| Compound | Space group | Method | Remark | E_mix (ref. LuNbO4 and LuTaO4, both I41/a) [meV/atom] |
|---|---|---|---|---|
| Lu2TaNbO8 | I-4 | HSE06 | doubtful: it includes the strain energy of another functional's geometry | 0.169 |